Calculated properties

Formula  Symmetry  Method  Remark  Mixing enthalpy with respect to P4/nmm PbO and P4/nmm MgO [meV/atom]
Mg3PbO4  I4mm  rev-vdW-DF2  doubtful: the cell and its end members may not have kept one structure  43.19